Formula	Symmetry	System	Method	Remark	Result
methylated amorphous SiO2 (a model of SiOCH), with 2.8 Si-CH3 and 1.4 OH per nm²	-	reaction O-H* + MoO2Cl2 → O-MoO2Cl* + HCl at a full inhibitor layer of butylphosphonic acid (bound by BuPO3H2 + OH* → PC4H10O3* + H2O; 0.7 per nm²), 1.45 nm² cell	ωB97M-V//r2SCAN+rVV10	not checked against measurements; one patch of a glass that a learned potential made; the slab may have a lower form	reaction energy to the adsorbed products, relative to the separated reactants 0.21 eV
N on O's site in amorphous InGaZnO4	-	charge +1, as N bonded to an O, with O bonded to Ga at 1.96 Å, In at 2.17 Å, Zn at 2.38 Å, and N bonded to Zn at 1.95 Å, In at 2.11 Å, In at 2.29 Å	DFT-r2SCAN	a learned potential made the glass; the holes would rather be in the valence band	interatomic distance of the O–N bond 1.546 angstrom; highest defect-mode frequency in the harmonic, fixed-host approximation 745 cm^-1; atoms-in-molecules (AIM) charge on that oxygen atom -0.93 e; atoms-in-molecules (AIM) charge on that nitrogen atom -0.84 e
BN	F-43m	vacancy of B, charge -1, spin 1, about Cs symmetry, nucleus: N with 4 B at 1.56 to 1.59 Å, 2.45 Å from the atom with the most spin, mean of 4 alike	DD-PBE0 on HSE06 geometries	-	¹⁴N isotropic hyperfine coupling constant 3.63 MHz; nitrogen-14 anisotropic hyperfine parameter (A∥ − a)/2 1.24 MHz; ¹⁴N nuclear quadrupole coupling constant 0.13 MHz; spin-up minus spin-down electron count in the atom's Voronoi cell 0.038 electrons
intermetallic La$_{4}$MgIr	F$\bar{4}$3m, no. 216	r2SCAN structure	r2SCAN + Boltzmann transport with a constant mean free path	this method missed its lab check; the bands' parts of the mean Hall coefficient nearly cancel, so unequal scattering could change even its sign	apparent Hall density at T = 295 K based on the magnitude of the average R$_{H}$ 1.10 ×10²² cm⁻³; Hall mobility at 295 K divided by the mean free path in nm 1.27 cm² V⁻¹ s⁻¹
BaTiO$_{3}$ in its perovskite form	-	(001) film clamped to the lattice of SrVO3, space group P4mm	r2SCAN+rVV10	not checked against measurements	proportion of the valence band edge derived from oxygen states 0.99; Ti contribution to the conduction band minimum 0.97
third intermediate in the aqueous cleavage of the Si-N bond of Si(NHSiH3)2(OH)-NHSiH3 (a cluster model of silicon nitride) by water (helped by H3PO4)	-	3 further explicit waters, etchant at 1 mol/L, associative path; at this point: adduct	B3LYP-D4/C-PCM	-	Si(central)–N(leaving) bond length 1.982 angstrom
amorphous In-Zn mixed oxide with a molar In-to-Zn ratio of 2:1	-	O atom (bonded to 2 In and 2 Zn; 2.66 Å from the defect) at interstitial H (charge -1; as H on metal; nearest metals Zn at 1.6 Å, Zn at 1.7 Å, In at 3.0 Å, Zn at 3.3 Å and In at 3.4 Å)	DFT-r2SCAN	such values missed their lab check; a learned potential made the glass; usually not the lowest form at this charge; the sign means little, as η is near 1	¹⁷O C_Q 2.95 MHz; asymmetry parameter of the nuclear quadrupole interaction 0.91
bixbyite In$_{2}$O$_{3}$	-	complex of the H interstitial and the F interstitial, charge +1, spin 1/2, about C1 symmetry, nucleus: H with 1 O at 0.98 Å, part of the defect, 7.44 Å from the atom with the most spin	DFT-HSE06	the defect's images may have set the spin's place	isotropic ¹H HFCC a$_{iso}$ -0.04 MHz; T(¹H) (A∥ = A$_{iso}$ + 2T) 0.39 MHz; spin-up minus spin-down electron count in the atom's Voronoi cell 0.000 electrons
Ga-site-doped GaAs (F-43m) with 8.1×10²⁰ Si atoms per cm³ (3.7% of that sublattice)	-	periodic array of neutral dopants, at the undoped r2SCAN lattice, no spin-orbit coupling	LAK on r2SCAN geometries	the same calculation in HSE06 missed its lab check	calculated bandgap shift of the undoped host with the same number of added electrons and a uniform compensating background -0.008 eV
an O vacancy near the interface of amorphous HfO2 on amorphous Al2O3	-	0.3 Å into the amorphous Al2O3 from interface 2, at a site bonded to 1 Al + 2 Hf	HISS	one site in one model; the glass itself may hold the carrier; the defect moves or rebonds away from this site; not converged with the cell's size; a lower structure may be missing; the same calculation in HSE06 missed its lab check	+2/0 CTL referenced to the VBM of amorphous HfO$_{2}$ 5.46 eV
gaseous CFBrI	-	name: bromofluoroiodomethyl radical	r2SCAN-D4//ωB97X-D3(BJ)	-	adiabatic ionization potential 7.84 eV
B-doped Si$_{3}$Ge (P-4m2, 0.694% of Si sites substituted, 2.5×10²⁰ cm⁻³)	-	ordered alloy, periodic array of neutral dopants, site beside 4 Si, at the undoped r2SCAN lattice, site symmetry -42m, no spin-orbit coupling	LAK on r2SCAN geometries	not checked against measurements; another form is close in energy, and other methods may prefer it	free-hole-to-acceptor ratio p/N$_{A}$ 1
clean ($\bar{1}$11)-oriented monoclinic HfO$_{2}$ surface	-	C atom (bonded to H, 2 C and Ru, and to Hf of the surface) of intact adsorbed Ru(EtCp)2, coverage 0.76 per nm²	PBEsol ΔSCF on r2SCAN+rVV10 geometries	its lab check passed, but had no case like this	C 1s XPS peak position on a binding-energy scale zeroed at the adsorbate-free surface's vacuum level and calibrated with one measured line 289.82 eV
anatase TiO$_{2}$	-	Sb replacing Ti	HSE06 + a hydrogenic model with r2SCAN's band mass	the host's gap is unsure; this method missed its lab check	(+/0) donor level above the valence band 3.68 eV; (+/0) donor level below the conduction band 0.00 eV
amorphous Si3N4 with 4.3 NH2 and 4.3 NH per nm²	-	surface N atom (bonded to 2 H and Si, and to Si of the adsorbate; 0.9 Å below the adsorbate-free surface's top heavy atom) beside intact adsorbed SiF4, coverage 0.86 per nm²	r2SCAN+rVV10	one small patch, and a learned potential made the glass; the surface is metastable, as it has a lower form; at best metastable, as a reacted form is lower	r(N-H) 1.02 angstrom; r(N-Si) 1.83 angstrom; substrate–adsorbate bond distance d(N–Si) 2.02 angstrom
isolated Li⁰–Re⁰ atom pair	-	lowest electronic state found, the interaction energy over the bare nuclei's repulsion	scalar-relativistic r2SCAN	not checked against measurements	screening function at r = 0.4 Å 0.0869; screening function at r = 0.45 Å 0.0701; screening function at r = 0.5 Å 0.0568; screening function at r = 0.6 Å 0.0383
Al-doped polar orthorhombic ZrO$_{2}$ (Pca2₁) with Al on 6.25% of cation sites and charge-compensating vacancies on 1.56% of O sites	-	(001) film at -1% biaxial strain, one quasi-random Zr30Al2O63 cell	r2SCAN+rVV10	-	Z*(Al), mean 3.38 e; Z*(Zr), mean 5.33 e; Z*(O), mean -2.64 e
theta-Al2O3	C2/m	N on O's site next to a vacancy of O, in the lowest form on its migration path	DFT-HSE06	a rival form or path lies close; not checked against measurements	lowest eigenvalue of the elastic dipole tensor in charge state +1, with the Fermi level at the VBM (positive for lattice expansion) 1.0 eV; median eigenvalue of P$_{ij}$ for q = +1 and E$_{F}$ = E$_{v}$ (positive = lattice expansion) 3.6 eV; largest principal elastic dipole component, q = +1, Fermi level referenced to and set at the VBM (positive sign for lattice dilation) 9.2 eV
ligand exchange between ScBr$_{3}$ and SiH$_{3}$N(CH$_{3}$)$_{2}$ to give Sc(N(CH$_{3}$)$_{2}$)Br$_{2}$ and SiH$_{3}$Br in the gas phase	-	-	PW6B95-D3(BJ)//ωB97X-D3(BJ)	not checked against measurements	enthalpy of reaction at 298 K 39.2 kJ mol⁻¹
oxygen vacancy (V_O) close to the interface between amorphous HfO$_{2}$ and amorphous In$_{3}$GaZn$_{2}$O$_{8}$	-	0.5 Å into the amorphous In3GaZn2O8 from interface 2, total charge +1, reaction: H in the O vacancy → the vacancy + H on a nearby anion	DFT-r2SCAN	one path at one site in one model; may include a change elsewhere in the stack; the products have a lower arrangement; only H's modes are counted; not checked against measurements	change in forward barrier height due to zero-point energy, for hydrogen -0.053 eV; zero-point energy contribution to the forward reaction barrier for deuterium -0.037 eV; ZPE correction to the reverse activation energy (H) -0.153 eV; ZPE correction to the reverse activation energy (D) -0.108 eV; reaction ZPE change, products minus reactants, with ¹H 0.100 eV; zero-point energy correction to the reaction energy, with deuterium 0.071 eV
reaction H$_{2}$* + Cl* → HCl* + H* on Al/Ni-terminated NiAl(110)	-	-	harmonic transition-state theory on RPBE//rev-vdW-DF2	DFT didn't follow the whole path	lg(k$_{f}$/s⁻¹) at 200 °C, site-normalised, unit coverages 2.5; lg(k$_{f}$/s⁻¹) at 300 °C, site-normalised, unit coverages 3.9; lg(k$_{f}$/s⁻¹) at 400 °C, site-normalised, unit coverages 4.8; log10 of the reverse rate constant in s⁻¹ at 300 °C, per site at unit coverages 8.9
decomposition of adsorbed AlCp(N(CH$_{3}$)$_{2}$)2 to adsorbed AlCp(N(CH$_{3}$)$_{2}$) and adsorbed N(CH$_{3}$)$_{2}$ on the Al/Co-terminated (110) surface of CoAl	-	-	harmonic transition-state theory on optB88-vdW//rev-vdW-DF2	the same calculation in rev-vdW-DF2 missed its lab check on barriers; the program warned about an electronic state	log10 of the forward rate constant in s⁻¹ at 200 °C 6.2; log10 of the forward rate constant in s⁻¹ at 300 °C 7.5; log10 of the forward rate constant in s⁻¹ at 400 °C 8.4
SiFI₂/C49-TiSi₂(021) (Si-terminated, a < c < b)	-	-	r2SCAN+rVV10//rev-vdW-DF2	the same calculation in rev-vdW-DF2 missed its lab check; some starts fell apart, so it may be short-lived	formation energy w.r.t. HF(g) + SiH$_{4}$(g) + HI(g) + H$_{2}$(g) -3.69 eV
gas-phase reaction Al(N(CH3)2)(C2H5)2 → AlH(C2H5)2 + CH3NCH2	-	-	CCSD(T)//PBE0-D3(BJ)	not checked against measurements	reaction enthalpy at 298 K 184.3 kJ mol⁻¹